| Compound | System | Functional | Remark | Segregation energy from a substitutional site in bulk Cu (negative if bound) (most stable site) [eV] |
|---|---|---|---|---|
| palladium at the Σ7 (111) twist boundary in face-centered cubic copper | 1 solute atom per 1.16 nm² | RPBE | the same calculation in r2SCAN missed its lab check | 0.00 |